We ran a thermal average over PBEsol's bands (fitted to HSE06's) on NaCl-type NaH (carriers: holes) and found that its HSE06 hole conductivity mass m*_cond is 1.425 m0.
We ran a thermal average over PBEsol's bands (fitted to HSE06's, with spin-orbit coupling) on WB2Se3S (P3m1) (carriers: holes) and found that its HSE06 hole conductivity mass m*_cond is 0.606 m0.